Computed values

We ran r²SCAN+D3(BJ) on Ti3Se2Te4 (P-3m1) (remark: without LO-TO splitting) and found that its highest-frequency Γ mode without LO–TO splitting is 295 cm-1. We ran MACE-MPA-0 (machine-learned potential) on rhombohedral SrGeS₂O₈ (R3̄m) (remark: without LO-TO splitting) and found that its highest-frequency Γ mode without LO–TO splitting is 1116 cm-1. When trigonal MgHgBeS₃ (P3m1) is calculated with PET-MAD-S 1.6+D3(BJ) (machine-learned potential) (remark: without LO-TO splitting), the highest-frequency Γ mode without LO–TO splitting is 638 cm-1. When rhombohedral Zn₃Al₂O₆ (R3m) is calculated with PBEsol (remark: without LO-TO splitting), the highest-frequency Γ mode without LO–TO splitting is 725 cm-1. When cubic lead polonide (PbPo) (F4̄3m) is calculated with LDA (remark: without LO-TO splitting), the highest-frequency Γ mode without LO–TO splitting is 98 cm-1. We ran r²SCAN+D3(BJ) on monoclinic C₁₈H₁₀Te₂ (P2₁/c) (remark: without LO-TO splitting) and found that its highest-frequency Γ mode without LO–TO splitting is 3203 cm-1. We ran r²SCAN+D3(BJ) on C5H7N11O6 (P-1) (at 1 GPa) (remark: without LO-TO splitting) and found that its highest-frequency Γ mode without LO–TO splitting is 3518 cm-1. We ran MACE-MPA-0 (machine-learned potential) on tetragonal Na₂CuCl₃ (I4/mmm) (remark: without LO-TO splitting) and found that its highest-frequency Γ mode without LO–TO splitting is 242 cm-1. When tetragonal LiGaSnSe₄ (I4̄) is calculated with MACE-MPA-0 (machine-learned potential) (remark: without LO-TO splitting), the highest-frequency Γ mode without LO–TO splitting is 292 cm-1. We ran PET-OMat-S (machine-learned potential) on rhombohedral Rb₃TaSeTe₃ (R3m) (remark: without LO-TO splitting) and found that its highest-frequency Γ mode without LO–TO splitting is 273 cm-1. When tetragonal MnInAl₂ (I4/mmm) is calculated with MACE-MPA-0 (machine-learned potential) (remark: without LO-TO splitting), the highest-frequency Γ mode without LO–TO splitting is 267 cm-1. We ran PET-OMat-S (machine-learned potential) on orthorhombic MoPtAu (Cmmm) (remark: without LO-TO splitting) and found that its highest-frequency Γ mode without LO–TO splitting is 204 cm-1. We ran PET-OMat-S (machine-learned potential) on rhombohedral Hg₃Cd₂S₅ (R3̄m) (remark: without LO-TO splitting) and found that its highest-frequency Γ mode without LO–TO splitting is 228 cm-1. When trigonal Hf₂TaMoS₈ (P3m1) is calculated with rVV10 (remark: without LO-TO splitting), the highest-frequency Γ mode without LO–TO splitting is 343 cm-1. When monoclinic Sc₂AlN₃ (Cm) is calculated with MACE-MPA-0 (machine-learned potential) (remark: without LO-TO splitting), the highest-frequency Γ mode without LO–TO splitting is 644 cm-1. We ran PBEsol on tetragonal NiMo₈ (I4/mmm) (remark: without LO-TO splitting) and found that its highest-frequency Γ mode without LO–TO splitting is 246 cm-1. When Y5Ti3N8 (I4/mmm) (C2/m order with 58% unlike pairs) is calculated with SevenNet-0 (machine-learned potential) (remark: without LO-TO splitting), the highest-frequency Γ mode without LO–TO splitting is 589 cm-1. When monoclinic TiMo₃W₂PtIr (Pm) is calculated with PET-OMat-S (machine-learned potential) (remark: without LO-TO splitting), the highest-frequency Γ mode without LO–TO splitting is 343 cm-1. When Hg2PoTe (P4/mmm) is calculated with PET-MAD-S 1.6 (machine-learned potential) (remark: without LO-TO splitting), the highest-frequency Γ mode without LO–TO splitting is 112 cm-1. We ran SevenNet-l3i5+D3(BJ) (machine-learned potential) on orthorhombic Cd₃Zn₂Se₄Te (Imm2) (remark: without LO-TO splitting) and found that its highest-frequency Γ mode without LO–TO splitting is 209 cm-1. When tetragonal Ir₈Si (I4/mmm) is calculated with MACE-MPA-0 (machine-learned potential) (remark: without LO-TO splitting), the highest-frequency Γ mode without LO–TO splitting is 180 cm-1. We ran PET-OMat-S (machine-learned potential) on tetragonal Rh₄NiAl₅ (P4/mmm) (remark: without LO-TO splitting) and found that its highest-frequency Γ mode without LO–TO splitting is 386 cm-1. When tetragonal NbGeO₄ (I4̄) is calculated with HSE06 (remark: without LO-TO splitting), the highest-frequency Γ mode without LO–TO splitting is 641 cm-1. When rhombohedral Li₃AuF₆ (R3) is calculated with SevenNet-0 (machine-learned potential) (remark: without LO-TO splitting), the highest-frequency Γ mode without LO–TO splitting is 410 cm-1.